Calculated properties

HSE predicts that TcSi22O44(PO4) (No. 5) has a computed VBM–CBM gap of 3.28 eV.